KCu3SSe in P3m1 | PBEsol | static εr: 8.5
rhombohedral BaTiO3 in R3m, +1.5% uniaxial strain along [11-20] | r²SCAN | static εr: 239.7 [measured: unstrained BaTiO3 (trigonal perovskite, R3m): static permittivity = 500 (173 to 203 K, approximate, below 100 MHz)]
strontium calcium cadmium selenide (SrCa₄CdSe₆) in C2/m | PBEsol | static εr: 16.2
Cu₂Al₂Se₃Te in C2 | r²SCAN | static εr: 9.3
calcium strontium sulfide (CaSr₃S₄) in P4/mmm, +1.5% (100) biaxial strain | r²SCAN | static εr: 12.0
francium lithium chloride (Fr₂Li₃Cl₅) in C2/m | PBEsol | static εr: 10.5
magnesium indium tin oxide (MgIn₂SnO₆) in R3, +0.5% uniaxial deformation along [11̄00] | r²SCAN | static εr: 11.2
RaInO₆I in P312 | GAM | static εr: 9.6
indium aluminum nitride (InAl₄N₅) in I4̄m2 | PBEsol | static εr: 9.5
Sr₄Mg₂Sb₃As in Cm | PBEsol (remark: doubtful) | static εr: 16.1
AlAsS₃Se in P1 | r²SCAN | static εr: 7.8
AcSCl in F4̄3m | r²SCAN | static εr: 11.9
SrZrSi₂O₇ in C2, +2% (001) biaxial strain | r²SCAN | static εr: 13.1
BaMgOPo in P6₃mc | r²SCAN | static εr: 10.8
MgZn₅S₄Se₂ in P3m1 | PBEsol | static εr: 9.0
potassium sodium nitride (K₂NaN₉) in C2/m | PBEsol | static εr: 4.8
chalcopyrite CuAlS₂ | r²SCAN | static εr: 7.9 [measured: static permittivity = 7]
sodium potassium chloride (NaK₂Cl₃) in I4/mmm | r²SCAN | static εr: 11.6
CsLaSeTe in R3m | r²SCAN | static εr: 12.0
lutetium bismuth vanadium oxide (LuBiV₂O₈) in I4̄m2 | PBEsol | static εr: 19.2
Ba₂SrH₃O₃Br₃ in R3 | r²SCAN+D4 | static εr: 8.6
YH₂S₂Cl in P2₁/m | PBEsol | static εr: 8.5
Sr₂ZnO₂Br₂ in C2/m | PBEsol | static εr: 11.7
RbTlPdF₃Br in Pm, -1% (001) biaxial strain | PBEsol | static εr: 11.1